DFT results

V3Al–a-HfO2 interface by r²SCAN with HSE06 band edges (remark: a learned potential made the glass; doubtful) => Schottky barrier height for holes 4.163 eV
CoIr–a-HfO2 interface by DFT-r2SCAN (remark: a learned potential made the glass) => vacuum work function of the separated metal slab 4.796 eV, unrelaxed W_ad 2.294 J m-2
ML BiOI on a MoSi2(110) electrode by r²SCAN+rVV10 => work per unit area to rigidly separate the interface 0.632 J m-2, equilibrium interlayer distance d_eq 3.019 angstrom, contact work function 4.191 eV, change in vacuum level upon adsorption of the 2D material -0.024 eV
AlN(10-10)/ScIr2 interface by DFT-r2SCAN => interfacial energy per unit area (γ_int) 1.91 J m-2
Fd-3m YIr2(111) on P4/mmm TiAl(001) by r²SCAN+rVV10 => ideal work of separation 4.25 J m-2, minimum interfacial distance 2.39 angstrom, work function of YIr2 minus that of TiAl -1.14 eV
Ti2O(0001) [P-3m1] on top of C(111) [Fd-3m] by r²SCAN+rVV10 with HSE06 band edges (remark: this method failed a lab check: a barrier's change between two metals on one substrate) => Schottky barrier height for electrons 4.17 eV, Schottky barrier height for holes 1.14 eV
zinc blende-type SiC(110) with a Ce(001) overlayer by r²SCAN+rVV10 => interlayer distance at the interface 2.07 angstrom
TaAs2(10-1) [C2/m]/BaAu2O4(112) [I41/a] by r²SCAN+rVV10 (remark: this method failed a lab check: work of separation) => ideal work of separation 2.42 J m-2